crystal, space group, system, method, remark, formation energy [eV]
TaS2, -, "neutral S-on-Ta antisite defect (STa) in a sheet, Ta-rich limit, 36-atom supercell", WC, doubtful: it includes the strain energy of another functional's geometry, 5.93
hexagonal NbMo2SnS8, No. 187, "neutral Mo vacancy (VMo), 36-atom cell, μi = μi(pure element)", PBE+D3(BJ), -, 6.22
rhombohedral Zn2SnGeO6, No. 146, "neutral O self-interstitial (O_i), 40-atom cell, μi = μi(pure element)", DFT-PBE, -, 2.43
orthorhombic ordered Sc0.875In0.125N, No. 65, "neutral N vacancy (VN) (site 4 of 4), 32-atom cell, μi = μi(pure element)", SevenNet-0+D3(BJ) (machine-learned potential), -, 4.09
tetragonal ThRhSi3, No. 107, "neutral Si-on-Rh antisite defect (SiRh), 25-atom cell, μi = μi(pure element)", DFT-r2SCAN, -, 4.25
Hf2Ti4C3N3, C2, "neutral C vacancy (site 2 of 3), 36-atom cell, from the pure elements", DFT-PBE, -, 0.79
GaGeTe, -, "neutral Ge vacancy (VGe) in a sheet, 24-atom cell, μi = μi(pure element)", DFT-PBE, doubtful: it includes the strain energy of another functional's geometry, 1.89
hexagonal TaC, No. 186, "neutral Ta self-interstitial (Ta_i), Ta-rich limit, 32-atom supercell", PET-OMat-S (machine-learned potential), -, 2.80